{"formula": "TiRu6Al5", "sg": "I4/mmm, No. 139", "case": "neutral Al-on-Ru antisite defect (next to 6 Al and 2 Ti), 24 atoms per supercell, pure elements as reference", "xc": "r2SCAN", "formation energy [eV]": -0.1}
{"formula": "RhAu2Bi4", "sg": "C2/m", "case": "neutral Bi vacancy (site 1 of 3), 28-atom cell, from the pure elements", "xc": "HSE06", "remark": "doubtful: it includes the strain energy of another functional's geometry", "formation energy [eV]": 1.7}
{"formula": "Sc2ZrAl6", "sg": "P6/mmm, No. 191", "case": "neutral Al-on-Sc antisite defect, 54 atoms per supercell, pure elements as reference", "xc": "r2SCAN+D3(BJ)", "formation energy [eV]": 2.0}
{"formula": "CaCuAs", "sg": "P31m, No. 157", "case": "neutral Cu-on-As antisite defect (next to 3 Ca and 6 Cu), 27 atoms per supercell, pure elements as reference", "xc": "r2SCAN", "formation energy [eV]": 2.3}